{"compound": "polar orthorhombic HfO₂ (space group Pca2_1) with 6.25% of the cations replaced by Sr and 6.25% by Mo", "system": "stress-free, one quasi-random Hf28Sr2Mo2O64 cell, uniform polarization reversal with oxygen crossing the cation planes, through Pbcm", "method": "HSE06 on r²SCAN+rVV10 geometries", "computed band gap E_g (at the transition state) [eV]": 3.1}
{"compound": "amorphous GeSe", "system": "reaction Ge-Se + H2 → Ge-H + H-Se of one molecule with one Ge-Se bond, at one 2.48 Å bond picked for a low transition state, with the attacked Ge bonded to 2 Se and 2 Ge, and the leaving Se to 2 Ge at an angle of 86° to the bond, in the product", "method": "r²SCAN+rVV10", "remark": "a learned potential made the glass; other bonds change too", "Bader charge on Ge at the site of attack [e]": 0.48, "QTAIM charge of the leaving Se atom [e]": -0.17, "Bader charge on the attacking H atom of the molecule [e]": -0.29, "transferred-H Bader charge [e]": -0.04}
{"compound": "gaseous TaH2Cl2", "system": "name: dichlorodihydridotantalum", "method": "G0W0@ωB97X-D3(BJ)//ωB97X-D3(BJ)", "remark": "not checked against measurements", "negative of the energy of occupied level 7 relative to vacuum, counted from the highest, degenerate levels grouped [eV]": 13.6, "negative of the energy of occupied level 8 relative to vacuum, counted from the highest, degenerate levels grouped [eV]": 14.6, "negative of the energy of occupied level 9 relative to vacuum, counted from the highest, degenerate levels grouped [eV]": 25.3}
{"compound": "sphalerite-structure AlN:(Mg,Ge) with 12.5 at.% Mg and 12.5 at.% Ge relative to all cations", "system": "stress-free, one quasi-random Al36Mg6Ge6N48 cell", "method": "HSE06 on r²SCAN+rVV10 geometries", "remark": "not checked against measurements", "relative energy with respect to the wurtzite phase [meV per formula unit]": 15.9}
{"compound": "IrF₆* on O-precovered Ir(111), 7.8 O nm⁻²", "system": "1.03 nm² cell", "method": "r²SCAN+rVV10//rev-vdW-DF2", "remark": "the same calculation in rev-vdW-DF2 missed its lab check on clean surfaces", "E_ads (negative if bound) [eV]": -2.15, "E_ads − E_ads(clean surface), positive if weaker [eV]": 0.76}
{"compound": "an extra Ag atom in amorphous In2O3", "system": "Fermi level at mid-gap", "method": "DFT (r2SCAN)", "remark": "not checked against measurements; a learned potential made the glass", "energetically favored charge state [e]": 1}
{"compound": "amorphous InGaZnO₄ (a-InGaZnO₄)", "system": "O atom (bonded to 2 In and 2 Zn; 3.85 Å from the defect) at an O vacancy with one H 2.7 Å away (charge -1; as H on metal; the missing O was bonded to 1 In and 2 Zn; the metals nearest to the vacant site are Zn at 1.2 Å, Zn at 1.8 Å, In at 2.3 Å, Ga at 2.9 Å and Ga at 2.9 Å)", "method": "LAK on r²SCAN geometries", "remark": "such values missed their lab check; a learned potential made the glass; metals trap two of the electrons, and in HSE06 such forms are almost never as stable as charge +1", "¹⁷O quadrupole coupling constant (C_Q) [MHz]": 3.30}
{"compound": "hydroxyl-covered (0001) face of alpha-Al₂O₃ bearing 15.3 bridged OH groups per square nanometre", "system": "C atom (in C6H14O3V; bonded to 3 H and C; one of 4 alike) of the adsorbed product of the step O-H* + VO(OiPr)3 → O-VO(OiPr)2* + iPrOH, coverage 0.73 per nm²", "method": "r²SCAN ΔSCF on r²SCAN+rVV10 geometries", "remark": "not checked against measurements; the product may have lower forms", "core-level C 1s binding-energy shift (relative to C bonded to 3 H and C in gaseous VO(OiPr)3) [eV]": -0.60, "initial-state part of the C 1s shift (relative to C bonded to 3 H and C in gaseous VO(OiPr)3) [eV]": 0.03, "final-state (screening) part of the C 1s shift (relative to C bonded to 3 H and C in gaseous VO(OiPr)3) [eV]": -0.63}
{"compound": "entrance-channel complex of the gas-phase RhCl₃ + SiH₃N(CH₃)₂ → Rh(N(CH₃)₂)Cl₂ + SiH₃Cl exchange reaction", "system": "singlet", "method": "ωB97X-D3(BJ)", "d(Si–Cl) for the bond formed by the reaction [Å]": 3.36, "Mayer bond order of the Si–Cl bond formed in the reaction": 0.03}
{"compound": "cobalt (557) surface", "space_group": "Fm3̄m", "system": "unreconstructed, vicinal to (111)", "method": "LDA on rescaled PBEsol geometries", "remark": "not checked against measurements", "work function φ [eV]": 5.2, "experimental value": "Co (fcc, Fm-3m): work function = 5 eV"}
{"compound": "Si(111), with one OH on each top Si atom", "system": "band of the bend of OH bonded to Si (mixed with the motion of the slab's own bonds; Si-O stretch of OH bonded to Si; 9 modes per cell), 1.2 nm² cell", "method": "DFT (PBEsol)", "remark": "not checked against measurements; an idealized termination", "IR band intensity per simulation cell (electric field along the surface normal) [km/mol]": 280}
{"compound": "amorphous In-Ga-Zn oxide (In:Ga:Zn = 1:4:1)", "system": "O atom (bonded to 1 In and 2 Ga; 3.37 Å from the defect) at an O vacancy (charge +2; the missing O was bonded to 3 Ga; nearest metals Ga at 1.6 Å, Ga at 2.3 Å, Ga at 3.0 Å, Ga at 3.2 Å and Ga at 3.3 Å)", "method": "DFT (r2SCAN)", "remark": "such values missed their lab check; a learned potential made the glass; includes a lasting rearrangement of the glass", "¹⁷O quadrupole coupling constant (C_Q) [MHz]": 4.01, "electric-field-gradient (EFG) asymmetry η": 0.30}
{"compound": "bare Si₀.₅Ge₀.₅(100) in the p(2×2) buckled-dimer reconstruction", "system": "surface Si atom (bonded to Si and 2 Ge, and to C of the adsorbate; 0.4 Å below the adsorbate-free surface's top heavy atom) beside reacted AlMe2Cl (split into CH3AlCl (on Ge and Si) and CH3 (on Si)), coverage 0.82 per nm²", "method": "PBEsol ΔSCF on r²SCAN+rVV10 geometries", "remark": "its lab check passed, but had no case like this; one random arrangement of the alloy; other products may be lower", "binding energy E_b of the silicon 2p3/2 level with respect to the vacuum level of the surface without adsorbates (calibrated to one measured line) [eV]": 104.49, "binding energy offset of the silicon 2p3/2 photoemission peak from the substrate's own peak [eV]": 0.19}
{"compound": "HBr at the mono-H-terminated Ge(110) surface, one H per topmost Ge", "system": "coverage 0.74 per nm², intact", "method": "rev-vdW-DF2//r²SCAN+rVV10", "remark": "not checked against measurements", "adsorption energy E_ads (negative = exothermic) [eV]": -0.16}
{"compound": "interstitial O near the interface of amorphous HfO2 on amorphous In2O3", "system": "6.8 Å into the amorphous In2O3 from interface 1, bonded to 1 In + 2 O at charge +2, bonded to 4 In at charge -2", "method": "hybrid DFT (HSE06)", "remark": "one site in one model; a metastable level; the glass itself may hold the carrier; includes a wider rearrangement of the stack; the defect moves or rebonds away from this site; not converged with the cell's size; its depth differs with its charge; this method missed its lab check", "(-1/-2) charge transition level above the VBM of amorphous In₂O₃ [eV]": 1.42, "trap level (-1/-2) below E_C of a-In₂O₃ [eV]": 0.62, "(-1/-2) charge transition level above the VBM of amorphous HfO₂ [eV]": 1.65, "trap level (-1/-2) below E_C of a-HfO₂ [eV]": 3.90}
{"compound": "an extra Y atom in amorphous WSi2", "system": "relaxed from the largest voids, mean over sites", "method": "DFT (r2SCAN)", "remark": "a learned potential made the glass", "Y Bader charge at the local minimum [e]": 1.57, "volume of the Bader basin of Y at its resting site [Å3]": 13.8, "magnetic moment on Y at its relaxed site [Bohr magnetons]": 0, "shortest Y–X distance (X = any atom), relaxed geometry [Å]": 2.74}